DFT results

## a-SiO₂ (4.1 OH/nm²), reaction [C6H5O]* + MoO2Cl2 → Cl* + [C6H5O]MoO2Cl at a full inhibitor layer of phenol (bound by phenol + OH* → C6H5O* + H2O; 4.1 per nm²), less one molecule per cell,, 1.45 nm² cell
r²SCAN+rVV10 results
remark: one patch of a glass that a learned potential made; the slab has a lower form
q_B(reacting Si, TS) from Bader charge analysis: 3.31 e
q_B(reacting O, TS) from Bader charge analysis: -1.36 e
q_B(reacting Mo, TS) from Bader charge analysis: 2.50 e
q_B(reacting Cl, TS) from Bader charge analysis: -0.65 e